ωB97M-V//ωB97X-D3(BJ) run on gas-phase dissociation AlCl(OtBu)⁺ (rearranged) → AlCl⁺ + OtBu (remark: not checked against measurements) finished: dissociation energy at 0 K = 5.15 eV
ωB97M-V//ωB97X-D3(BJ) run on reaction TaF(OH)⁺(g) → TaF(g) + OH⁺(g) (remark: not checked against measurements) finished: dissociation energy at 0 K = 11.01 eV
ωB97M-V//ωB97X-D3(BJ) run on the gas-phase dissociation SiBr(OMe)⁺ → Si(OMe)⁺ + Br (remark: not checked against measurements) finished: dissociation energy at 0 K = 0.99 eV
ωB97M-V//ωB97X-D3(BJ) run on MoH2⁻ formation by gas-phase elimination of atomic O from Mo(O)H2⁻ (remark: not checked against measurements; a ground state's spin is unsure) finished: dissociation energy at 0 K = 6.73 eV
ωB97M-V//ωB97X-D3(BJ) run on gas-phase dissociation SiCpF⁻ (rearranged) → SiCp + F⁻ (remark: not checked against measurements; the ion is at best metastable) finished: dissociation energy at 0 K = 3.04 eV
ωB97M-V//ωB97X-D3(BJ) run on gas-phase dissociation Mg(NMe2)2⁺ → Mg(NMe2)⁺ + NMe2 (remark: not checked against measurements; a ground state's spin is unsure) finished: dissociation energy at 0 K = 2.54 eV
ωB97M-V//ωB97X-D3(BJ) run on the gas-phase dissociation NbFCl3⁻ → NbCl3 + F⁻ (remark: not checked against measurements) finished: dissociation energy at 0 K = 4.63 eV
ωB97M-V//ωB97X-D3(BJ) run on reaction CH3I⁺(g) → CH3(g) + I⁺(g) (remark: not checked against measurements) finished: dissociation energy at 0 K = 3.33 eV
ωB97M-V//ωB97X-D3(BJ) run on the gas-phase dissociation SnFBr⁻ → SnBr⁻ + F (remark: not checked against measurements) finished: dissociation energy at 0 K = 5.08 eV
ωB97M-V//ωB97X-D3(BJ) run on gas-phase dissociation HfCl4(py)⁻ → HfCl3(py) + Cl⁻, py: pyridine (remark: not checked against measurements) finished: dissociation energy at 0 K = 2.64 eV
ωB97M-V//ωB97X-D3(BJ) run on gas-phase dissociation Mo(NtBu)F⁻ → Mo(NtBu)⁻ + F (remark: not checked against measurements) finished: dissociation energy at 0 K = 6.62 eV
ωB97M-V//ωB97X-D3(BJ) run on gas-phase dissociation SbH2(SiMe3)⁺ → SbH(SiMe3) + H⁺ (remark: not checked against measurements) finished: dissociation energy at 0 K = 8.41 eV